Compound  Space group  Case  Method  Energy cost of replacing a hole with a proton [eV]
Ti$_{2}$AlGaCs$_{2}$O$_{8}$  P2$_{1}$, #4  -  derived from the study of a defect (r2SCAN, against HSE06's band edges), and from the study of self-trapping (r2SCAN, with the carrier's self-interaction removed)  -1.60
Ta$_{2}$ZrO$_{7}$  Pnna, #52  H in an interstitial position  derived from the study of a defect (r2SCAN, against HSE06's band edges), and from the study of self-trapping (r2SCAN, with the carrier's self-interaction removed)  -1.92
GaLaSrO$_{4}$  Cmcm, #63  -  derived from the study of a defect (r2SCAN, against HSE06's band edges), and from the study of self-trapping (r2SCAN, with the carrier's self-interaction removed)  -1.09
Al$_{2}$Ge$_{2}$O$_{7}$  C2/c, #15  -  derived from the study of a defect (r2SCAN, against HSE06's band edges), and from the study of self-trapping (r2SCAN, with the carrier's self-interaction removed)  -1.29